First-principles data

Cd3Mg2S5 (space group R-3m)
functional: OFR2
cell volume per atom: 18.8 Å³/atom

Ge5Sn3 (space group R3m)
functional: N12
theoretical energy band gap: 0.00 eV

Zn3CuY3Si2 (space group P-62m)
functional: PET-OMat-S (machine-learned potential)
Voigt–Reuss–Hill shear modulus: 56.59 GPa
Young's modulus (Voigt–Reuss–Hill average): 137.7 GPa
second-order elastic constant C11: 135.2 GPa
second-order elastic constant C12: 36.25 GPa
second-order elastic constant C13: 60.10 GPa
second-order elastic constant C33: 154.7 GPa

lithium aluminum disulfide (space group R-3m)
functional: DFT-PBEsol
bulk modulus: 67 GPa

Mo4GeSn3 (space group P-43m)
functional: BLYP
density of states within about 0.2 eV of the Fermi energy: 0.737 states/eV per atom
spin polarization P close to the Fermi level: 31.87 %
largest on-site spin moment: 1.458 Bohr magnetons

TiBiCuS4 (space group Imma)
functional: DFT-PBEsol
remark: without LO-TO splitting
maximum zone-center phonon frequency (no LO-TO splitting): 344 cm-1

NiSi2P3 (space group Imm2), +3% [100] uniaxial strain
functional: DFT-r2SCAN
remark: doubtful
E_strained − E_unstrained: 7.085 meV/atom

MgPd3 (space group I4/mmm)
functional: DFT (LDA)
cell volume per atom: 14.5 Å³/atom

PbSi4C5 (space group Imm2)
functional: PET-OMat-S (machine-learned potential)
remark: without LO-TO splitting
maximum zone-center phonon frequency (no LO-TO splitting): 912 cm-1

Ti3HfCu2 (space group P4/mmm)
functional: DFT-PBEsol
enthalpy of formation: -0.04 eV/atom

Ba2TiSnO6 (space group Fm-3m)
functional: DFT-HSE06
enthalpy of formation: -2.75 eV/atom

Hf2SeS3 (space group P-3m1)
functional: MS0
remark: doubtful: it includes the strain energy of another functional's geometry
formation energy referenced to the P-3m1 phases of HfS2 and HfSe2: 2.321 meV/atom

Hf2Ru3Ni (space group R-3m)
functional: vdW-DF3-opt1
density of states within about 0.2 eV of the Fermi energy: 1.138 states/eV per atom

VNbB8 (space group C2/m), at a pressure of 6 GPa
functional: DFT-PBEsol
remark: without LO-TO splitting
maximum zone-center phonon frequency (no LO-TO splitting): 916 cm-1

Al2ZnCa (space group R-3m)
functional: DFT-r2SCAN
density of states within about 0.2 eV of the Fermi energy: 0.383 states/eV per atom
Fermi velocity averaged over the Fermi surface: 6.749 10⁵ m/s
directionally averaged bare plasma frequency: 4.886 eV
free-carrier plasma energy in the ab plane: 5.016 eV
Drude plasma energy ħω_p along the c axis: 4.617 eV
ρ × λ (directional average): 15.77 10⁻¹⁶ Ω m²

SrZrF6 (space group Fm-3m)
functional: DFT-PBEsol
remark: doubtful
lowest optical-branch frequency at the BZ center (negative for an imaginary mode): 29.82 cm-1

Al2CaGe2O8 (space group P-3)
functional: DFT-PBEsol
enthalpy of formation: -2.48 eV/atom

Ga4NAs3 (space group Pmm2)
functional: SOGGA
cell volume per atom: 19.1 Å³/atom

Cu3MoTi4 (space group P4/mmm)
functional: DFT-PBEsol
remark: doubtful
net magnetization: 0.22 Bohr magnetons per atom

SrSbBiO6 (space group P312), +3% [11-20] uniaxial strain
functional: DFT-r2SCAN
static εr: 10.1

LiMoTiZr (space group F-43m)
functional: DFT-PBEsol
lowest optical-branch frequency at the BZ center (negative for an imaginary mode): 176.8 cm-1
total EPC strength λ: 0.466
mean free path le of conduction electrons at room temperature: 4.885 nm

Zn3MgO4 (space group R-3m), at a pressure of 4 GPa
functional: DFT-r2SCAN
cell parameter a: 2.991 Å
cell parameter along the c axis: 29.28 Å
ρ: 6.249 g/cm3
mean nearest-neighbour distance: 2.107 Å
minimum first-shell distance around Zn: 2.121 Å
distance from Zn to its farthest first-shell neighbor: 2.130 Å

V3Se2 (space group I4/mmm)
functional: DFT (LDA)
lowest optical-branch frequency at the BZ center (negative for an imaginary mode): 60.23 cm-1

SnPb2S3 (space group Immm), biaxially strained by +1% in the (010) plane
functional: BLYP
theoretical lowest direct band-gap energy E_dir: 0.475 eV